[DFT-r2SCAN] tetragonal FePdSi (P4/nmm, no. 129): intraband plasma frequency = 2.66 eV, rms electron group velocity at EF = 4.06 ×10⁵ m/s, λ × ρ0 = 34.7 ×10⁻¹⁶ Ω m², smallest principal plasma frequency = 2.34 eV, maximum plasma energy ħω_p = 2.80 eV, ρλ along the most favorable axis = 30.7 ×10⁻¹⁶ Ω m²
[DFT-r2SCAN] tetragonal Zr₂CoPdCu₂In₂ (P-4m2, no. 115): intraband plasma frequency = 2.50 eV, rms electron group velocity at EF = 3.46 ×10⁵ m/s, λ × ρ0 = 31.0 ×10⁻¹⁶ Ω m², smallest principal plasma frequency = 2.48 eV, maximum plasma energy ħω_p = 2.56 eV, ρλ along the most favorable axis = 30.9 ×10⁻¹⁶ Ω m²
[DFT-r2SCAN] Mg3AuGa3 (C2/m): intraband plasma frequency = 5.31 eV, rms electron group velocity at EF = 8.63 ×10⁵ m/s, λ × ρ0 = 16.4 ×10⁻¹⁶ Ω m², smallest principal plasma frequency = 3.95 eV, maximum plasma energy ħω_p = 7.02 eV, ρλ along the most favorable axis = 10.4 ×10⁻¹⁶ Ω m²
[DFT-r2SCAN] monoclinic Fe₂Rh₅Pt₅ (C2/m, no. 12): intraband plasma frequency = 3.24 eV, rms electron group velocity at EF = 2.56 ×10⁵ m/s, λ × ρ0 = 13.0 ×10⁻¹⁶ Ω m², smallest principal plasma frequency = 2.61 eV, maximum plasma energy ħω_p = 3.68 eV, ρλ along the most favorable axis = 10.2 ×10⁻¹⁶ Ω m²
[DFT-r2SCAN] rhombohedral Sc₂Pt₃Al (R-3m, no. 166): intraband plasma frequency = 4.46 eV, rms electron group velocity at EF = 5.38 ×10⁵ m/s, λ × ρ0 = 13.9 ×10⁻¹⁶ Ω m², smallest principal plasma frequency = 3.30 eV, maximum plasma energy ħω_p = 6.15 eV, ρλ along the most favorable axis = 7.60 ×10⁻¹⁶ Ω m²
[DFT-r2SCAN] MgInAl2 (P4mm): intraband plasma frequency = 9.84 eV, rms electron group velocity at EF = 13.7 ×10⁵ m/s, λ × ρ0 = 7.24 ×10⁻¹⁶ Ω m², smallest principal plasma frequency = 8.53 eV, maximum plasma energy ħω_p = 10.44 eV, ρλ along the most favorable axis = 6.55 ×10⁻¹⁶ Ω m²
[DFT-r2SCAN] monoclinic Nb₁₀Mo (C2/m, no. 12): intraband plasma frequency = 6.27 eV, rms electron group velocity at EF = 4.72 ×10⁵ m/s, λ × ρ0 = 6.55 ×10⁻¹⁶ Ω m², smallest principal plasma frequency = 6.08 eV, maximum plasma energy ħω_p = 6.44 eV, ρλ along the most favorable axis = 6.26 ×10⁻¹⁶ Ω m²
[DFT-r2SCAN] orthorhombic Ni₆Zn₅Si (Immm, no. 71): intraband plasma frequency = 5.33 eV, rms electron group velocity at EF = 5.82 ×10⁵ m/s, λ × ρ0 = 11.3 ×10⁻¹⁶ Ω m², smallest principal plasma frequency = 4.43 eV, maximum plasma energy ħω_p = 6.37 eV, ρλ along the most favorable axis = 8.10 ×10⁻¹⁶ Ω m²
[DFT-r2SCAN] orthorhombic Co₅In₆ (Immm, no. 71): intraband plasma frequency = 2.63 eV, rms electron group velocity at EF = 3.32 ×10⁵ m/s, λ × ρ0 = 26.0 ×10⁻¹⁶ Ω m², smallest principal plasma frequency = 2.46 eV, maximum plasma energy ħω_p = 2.72 eV, ρλ along the most favorable axis = 25.0 ×10⁻¹⁶ Ω m²
[DFT-r2SCAN] orthorhombic Y₃CSe₂ (Fddd, no. 70): intraband plasma frequency = 3.07 eV, rms electron group velocity at EF = 5.34 ×10⁵ m/s, λ × ρ0 = 29.8 ×10⁻¹⁶ Ω m², smallest principal plasma frequency = 2.79 eV, maximum plasma energy ħω_p = 3.26 eV, ρλ along the most favorable axis = 26.3 ×10⁻¹⁶ Ω m²
[DFT-r2SCAN] EuThPd2 (P21/m): intraband plasma frequency = 2.95 eV, rms electron group velocity at EF = 3.36 ×10⁵ m/s, λ × ρ0 = 20.5 ×10⁻¹⁶ Ω m², smallest principal plasma frequency = 2.45 eV, maximum plasma energy ħω_p = 3.36 eV, ρλ along the most favorable axis = 15.9 ×10⁻¹⁶ Ω m²
[r2SCAN+rVV10] In2Sn5Bi2 (C2/m): intraband plasma frequency = 6.49 eV, rms electron group velocity at EF = 10.1 ×10⁵ m/s, λ × ρ0 = 12.7 ×10⁻¹⁶ Ω m², smallest principal plasma frequency = 5.28 eV, maximum plasma energy ħω_p = 7.44 eV, ρλ along the most favorable axis = 10.1 ×10⁻¹⁶ Ω m²
[DFT-r2SCAN] orthorhombic Sc₃Ti₂Zn₃ (Immm, no. 71): intraband plasma frequency = 2.32 eV, rms electron group velocity at EF = 2.12 ×10⁵ m/s, λ × ρ0 = 21.4 ×10⁻¹⁶ Ω m², smallest principal plasma frequency = 1.94 eV, maximum plasma energy ħω_p = 2.52 eV, ρλ along the most favorable axis = 18.8 ×10⁻¹⁶ Ω m²
[DFT-r2SCAN] tetragonal Pd₉GaSb₂ (P4/mmm, no. 123): intraband plasma frequency = 2.93 eV, rms electron group velocity at EF = 3.81 ×10⁵ m/s, λ × ρ0 = 23.6 ×10⁻¹⁶ Ω m², smallest principal plasma frequency = 2.41 eV, maximum plasma energy ħω_p = 3.16 eV, ρλ along the most favorable axis = 20.5 ×10⁻¹⁶ Ω m²
[DFT-r2SCAN] hexagonal MoPd₃Pt₃ (P6₃/m, no. 176): intraband plasma frequency = 2.55 eV, rms electron group velocity at EF = 2.44 ×10⁵ m/s, λ × ρ0 = 20.4 ×10⁻¹⁶ Ω m², smallest principal plasma frequency = 2.40 eV, maximum plasma energy ħω_p = 2.82 eV, ρλ along the most favorable axis = 17.7 ×10⁻¹⁶ Ω m²
[DFT-r2SCAN] tetragonal YPt₇Sn₂Ge₂ (I4/mmm, no. 139): intraband plasma frequency = 4.34 eV, rms electron group velocity at EF = 6.90 ×10⁵ m/s, λ × ρ0 = 19.3 ×10⁻¹⁶ Ω m², smallest principal plasma frequency = 2.80 eV, maximum plasma energy ħω_p = 4.93 eV, ρλ along the most favorable axis = 15.1 ×10⁻¹⁶ Ω m²